We ran r2SCAN meta-GGA on a Se-for-N substitution (next to 1 Al, 1 Ga and 2 In) in InGa2Al3N6 [Pm] (1 in 12) and found that its lattice constant a is 5.666 Å, its lattice constant b is 3.238 Å, its lattice constant c is 8.045 Å, its mean distance from the doped site to its 4 nearest neighbours is 2.372 Å and its change in volume per atom is 6.818 %.
We ran DFT (PBEsol) on the (010) surface of CrSb2 [Pnnm] (3.4 Å film) (remark: not the ground state) and found that its net moment is 1.38 μB/atom.
We ran PBE+D3(BJ) on the β-NaFeO2-type magnesium silicon nitride (010) surface (16.2 Å film) and found that its theoretical band gap is 3.00 eV. Experiment gives bulk MgSiN2 (Pna21) a band gap of 5.6 eV (X-ray emission and absorption).
We ran DFT-LDA on the rhombohedral tetraaluminium tricarbide (11-20) surface (8.3 Å film) and found that its surface energy is 2.10 J/m2.
When the (11-20) surface of WMoN2 [P3m1] (8.8 Å film) is calculated with DFT (PBE), the density of states within about 0.2 eV of the Fermi level is 0.571 states/eV per atom.
We ran DFT (PBEsol) on the WSiC2 (11-20) surface [R3m] (4.7 Å film) and found that its density of states within about 0.2 eV of the Fermi level is 0.448 states/eV per atom.
We ran SCAN on an O-for-F substitution in trilithium hexafluoroferrate [P-31m] (5.56% O) (remark: doubtful) and found that its theoretical widest gap near the Fermi level is 1.319 eV.
When the Ga2AlAs2Sb (11-20) surface [P3m1] (4.2 Å film) is calculated with optB88-vdW, the ionization energy is 5.21 eV.